Computed values

PBE0-D3(BJ)/SMD//B3LYP-D4 predicts that the aqueous cleavage of the Si-C bond of SiF3-CH2SiH3 (a cluster model of SiC or SiCO) by water (helped by ethylenediamine) (plus 3 explicit H2O, etchant conc. 1 M, proceeding associatively on a path other than the lowest found) (remark: this method missed its lab check) has a Gibbs free energy barrier at 25 °C (largest rise from the reactants or any preceding minimum) of 133.1 kJ mol⁻¹.
HSE06 + one-dimensional multiphonon theory predicts that a vacancy–Fe defect pair (V_N–Fe_Ga) in wurtzite gallium nitride in P6₃mc, no. 186 (total magnetic moment 4 μB for q = 0 and 3 μB for q = -1) (remark: a real capture probably passes through an excited state; other routes probably dominate; such values missed their lab check badly, and real capture can be far faster) has a direct non-radiative multiphonon capture cross-section for electrons at 300 K, defect initially in charge state 0 of 4.1e-19 cm², a direct non-radiative multiphonon capture cross-section for electrons at 150 K, defect initially in charge state 0 of 4.5e-19 cm², a direct non-radiative multiphonon capture cross-section for electrons at 450 K, defect initially in charge state 0 of 3.7e-19 cm², an electron trapping coefficient at 300 K via direct multiphonon emission, trap charge state 0 prior to capture of 1.1e-11 cm³/s, an activation energy of the electron capture cross-section near 300 K, charge state 0 of -0.01 eV and a σp(T = 300 K) for direct multiphonon capture of a hole at a defect of charge -1 of 3e-24 cm².